formula  system  method  remark  thermochemical reaction threshold ΔE(0 K) [eV]
gas-phase electron-impact dissociative ionization RuF3 + e⁻ → F⁺ + RuF2 + 2e⁻  -  r²SCAN-D4//ωB97X-D3(BJ)  not checked against measurements  21.01
ion-pair production in the gas phase (e + SiClBr → SiCl⁺ + Br⁻ + e)  -  PBE0-D3(BJ)//ωB97X-D3(BJ)  not checked against measurements  7.92
gas-phase ion-pair formation e⁻ + SiH(OMe) → Si(OMe)⁺ + H⁻ + e⁻  -  ωB97M-V//ωB97X-D3(BJ)  not checked against measurements  8.48
gas-phase dissociative ionization e⁻ + Sb(NMe2)2 → Sb(NMe2) + NMe2⁺ + 2 e⁻  -  CCSD(T)//ωB97X-D3(BJ)  not checked against measurements; a ground state's spin is unsure; the ion is taken intact, though it has a lower isomer  11.05
the gas-phase dissociative ionization e⁻ + CHF2CF2CHF2 → CHF2CF2 + CHF2⁺ + 2 e⁻  parent molecule: 1,1,2,2,3,3-hexafluoropropane  B2GP-PLYP-D3(BJ)//ωB97X-D3(BJ)  this method's mean absolute error is over its lab check's limit  12.53
the gas-phase ion-pair formation e⁻ + TaHF → TaF⁺ + H⁻ + e⁻  -  B2GP-PLYP-D3(BJ)//ωB97X-D3(BJ)  not checked against measurements; a ground state's spin is unsure  9.81
gas-phase dissociative ionization e⁻ + Mo(NtBu)2Br2 → Mo(NtBu)2Br⁺ + Br + 2 e⁻  -  B2GP-PLYP-D3(BJ)//ωB97X-D3(BJ)  not checked against measurements  10.81
dissociative (e,2e) reaction of gas-phase SiHF<sub>3</sub> leading to neutral SiF<sub>3</sub> and the H⁺ ion  -  r²SCAN-D4//ωB97X-D3(BJ)  not checked against measurements  17.65
dissociative electron attachment to gas-phase AsH<sub>2</sub>I yielding AsHI⁻ + H  -  CCSD(T)//ωB97X-D3(BJ)  not checked against measurements  1.18
gas-phase ion-pair formation e⁻ + SnH(vinyl) → Sn(vinyl)⁺ + H⁻ + e⁻  -  CCSD(T)//ωB97X-D3(BJ)  not checked against measurements  8.64
gas-phase ion-pair formation e⁻ + SnMe3(dmp) → SnMe2(dmp)⁺ + CH3⁻ + e⁻  dmp: 3-dimethylaminopropyl  B2GP-PLYP-D3(BJ)//ωB97X-D3(BJ)  not checked against measurements  7.25
ion-pair production in the gas phase (e + WFCl<sub>3</sub> → WFCl<sub>2</sub>⁺ + Cl⁻ + e)  -  B2GP-PLYP-D3(BJ)//ωB97X-D3(BJ)  not checked against measurements; a ground state's spin is unsure  8.56
the gas-phase dissociative ionization e⁻ + Nb(NtBu)Cl3 → NbCl3 + NtBu⁺ (rearranged) + 2 e⁻  -  ωB97M-V//ωB97X-D3(BJ)  not checked against measurements; the double hybrid and the other functionals disagree  11.46
gas-phase dissociative ionization e⁻ + WF5(NHtBu) → WF5 + NHtBu⁺ (rearranged) + 2 e⁻  -  r²SCAN-D4//ωB97X-D3(BJ)  not checked against measurements  8.46
the gas-phase dissociative electron attachment e⁻ + AsH2Ph → AsHPh + H⁻  -  B2GP-PLYP-D3(BJ)//ωB97X-D3(BJ)  not checked against measurements  2.42
gas-phase dissociative electron attachment e⁻ + CuCp(C2Me2) → Cu(C2Me2)⁻ (as loosely held pieces) + Cp  C2Me2: 2-butyne  r²SCAN-D4//ωB97X-D3(BJ)  not checked against measurements  2.94
dissociative ionization of gaseous SiO by electron impact to give Si + O⁺ + 2 e⁻  -  B2GP-PLYP-D3(BJ)//ωB97X-D3(BJ)  not checked against measurements  21.75
gas-phase dissociative ionization e⁻ + BMe(NH2) → B(NH2) + CH3⁺ + 2 e⁻  -  PBE0-D3(BJ)//ωB97X-D3(BJ)  not checked against measurements  13.19
the gas-phase dissociative electron attachment e⁻ + Ir(acac)2 → Ir(acac) + acac⁻  acac: acetylacetonato  r²SCAN-D4//ωB97X-D3(BJ)  not checked against measurements  2.44
dissociative ionization of gaseous CoH(CO)<sub>2</sub> to CoH(CO)⁺ + CO + 2e⁻ by electron impact  -  CCSD(T)//ωB97X-D3(BJ)  not checked against measurements; a large triples correction; a ground state's spin is unsure  9.24
ion-pair production in the gas phase (e + SnFI<sub>3</sub> → SnI<sub>3</sub>⁺ + F⁻ + e)  -  ωB97M-V//ωB97X-D3(BJ)  not checked against measurements  8.87
dissociative electron attachment to gas-phase NiF<sub>3</sub> yielding NiF<sub>2</sub>⁻ + F  -  r²SCAN-D4//ωB97X-D3(BJ)  not checked against measurements  0.43
gas-phase ion-pair formation e⁻ + ZnEt(iBu) → Zn(iBu)⁺ + C2H5⁻ + e⁻  -  ωB97M-V//ωB97X-D3(BJ)  not checked against measurements  9.83
dissociative electron attachment to gas-phase CoHCl<sub>2</sub> yielding CoCl<sub>2</sub>⁻ + H  -  r²SCAN-D4//ωB97X-D3(BJ)  not checked against measurements  -0.95
the gas-phase dissociative ionization e⁻ + MgBr(OH) → MgBr⁺ + OH + 2 e⁻  -  r²SCAN-D4//ωB97X-D3(BJ)  not checked against measurements  12.12
gas-phase reaction e + Al(SiH<sub>3</sub>)Cl → SiH<sub>3</sub>⁺ + AlCl + 2e  -  r²SCAN-D4//ωB97X-D3(BJ)  not checked against measurements  9.54
dissociative (e,2e) reaction of gas-phase WI<sub>5</sub> leading to neutral WI<sub>4</sub> and the I⁺ ion  -  PBE0-D3(BJ)//ωB97X-D3(BJ)  not checked against measurements; includes a large, rough spin-orbit shift  11.63
dissociative electron attachment to gas-phase H<sub>2</sub>CS yielding HCS⁻ + H  -  B2GP-PLYP-D3(BJ)//ωB97X-D3(BJ)  not checked against measurements  3.05
gas-phase dissociative ionization e⁻ + Ta(NtBu)H3 → TaH3⁺ + NtBu + 2 e⁻  -  B2GP-PLYP-D3(BJ)//ωB97X-D3(BJ)  not checked against measurements  14.70
gas-phase dissociative ionization e⁻ + AlPhCl → AlPh + Cl⁺ + 2 e⁻  -  r²SCAN-D4//ωB97X-D3(BJ)  not checked against measurements  16.97
the gas-phase ion-pair formation e⁻ + RuF2(OH) → RuF2⁺ + OH⁻ + e⁻  -  CCSD(T)//ωB97X-D3(BJ)  not checked against measurements  11.12
production of NSi<sub>2</sub>H<sub>6</sub>⁻ plus ZnCl by dissociative attachment of a free electron to vapor-phase ZnCl(NSi<sub>2</sub>H<sub>6</sub>)  -  r²SCAN-D4//ωB97X-D3(BJ)  not checked against measurements  0.79